{"formula": "thermal ALD of TaSi2 on Si-terminated TaSi2(10-12) from TaCp(CO)4, then SiH3CH3", "case": "doses: 10 Pa for 2 s then 100 Pa for 10 s, with 5 s purges", "xc": "a mean-field microkinetic model on RPBE//rev-vdW-DF2 (worse than guessing on published processes)", "remark": "this model missed its lab check; the model has no sink for the precursor's carbon, so any that stays limits growth; saturation is unsure, as dense layers rebuild the surface; no growth of TaSi2, with solid TaC favoured; that may be false, as this functional puts deposition too far uphill; not yet steady", "net Si atom uptake per ALD cycle at 200 °C [atoms/nm²]": 0.0069, "net Ta atom uptake per ALD cycle at 200 °C [atoms/nm²]": 0.00}
{"formula": "WO2Cl2/SiH2Cl2 thermal ALD of WSi2 (WO2Cl2 dosed first) on Si-terminated t-WSi2(112) (t = tetragonal)", "case": "doses: 10 Pa for 2 s then 100 Pa for 10 s, with 5 s purges", "xc": "a mean-field microkinetic model on RPBE//rev-vdW-DF2 (worse than guessing on published processes)", "remark": "this model missed its lab check; some by-products' volatility is assumed; saturation is unsure, as dense layers rebuild the surface; no growth of WSi2, with solid SiO2 favoured; that may be false, as this functional puts deposition too far uphill", "net Si atom uptake per ALD cycle at 200 °C [atoms/nm²]": 0.00, "net W atom uptake per ALD cycle at 200 °C [atoms/nm²]": 0.00, "net Si atom uptake per ALD cycle at 300 °C [atoms/nm²]": 0.00, "net W atom uptake per ALD cycle at 300 °C [atoms/nm²]": 0.00}
{"formula": "thermal ALD of TiSi2 on Si-terminated C54-TiSi2(111) from Ti(N(CH3)2)2Cl2, then SiCl4, then H2", "case": "doses: 10 Pa for 2 s then 100 Pa for 10 s then 100 Pa for 10 s, with 5 s purges", "xc": "a mean-field microkinetic model on rev-vdW-DF2 (worse than guessing on published processes)", "remark": "this model missed its lab check; growth from the precursor alone may be false; the model has no sink for the precursor's carbon, so any that stays limits growth; saturation is unsure, as dense layers rebuild the surface; no growth of TiSi2, with solid C favoured; that may be false, as this functional puts deposition too far uphill; the precursor alone deposits more if its residues can form a compound; not yet steady", "net Si atom uptake per ALD cycle at 300 °C [atoms/nm²]": 0.016, "net Ti atom uptake per ALD cycle at 300 °C [atoms/nm²]": 0.00}
{"formula": "thermal ALD of TiSi on Si-terminated TiSi(210) (axes b < c < a) from TiCl4, then SiCl4, then H2", "case": "doses: 10 Pa for 2 s then 100 Pa for 10 s then 100 Pa for 10 s, with 5 s purges", "xc": "a mean-field microkinetic model on rev-vdW-DF2 (worse than guessing on published processes)", "remark": "this model missed its lab check; etching; that may be false, as this functional puts deposition too far uphill; the amount may depend on the film's assumed reach", "net Si atom uptake per ALD cycle at 400 °C [atoms/nm²]": -0.48, "net Ti atom uptake per ALD cycle at 400 °C [atoms/nm²]": -0.48}